Computed values

1. gaseous IrO2, p = 10 Pa, p(N2) = 100 Pa: unimolecular rate theory on CCSD(T)//PBE0-D3(BJ) (remark: the same calculation in ωB97M-V missed its lab check on main-group rates; a large T1 diagnostic; the program warned about an electronic state) log10 of the total first-order rate constant for one-step unimolecular decomposition, in s⁻¹, at 100 °C -57.3, log10 of the total first-order rate constant for one-step unimolecular decomposition, in s⁻¹, at 200 °C -43.2, log10 of the total first-order rate constant for one-step unimolecular decomposition, in s⁻¹, at 300 °C -34.0, log10 of the total first-order rate constant for one-step unimolecular decomposition, in s⁻¹, at 400 °C -27.6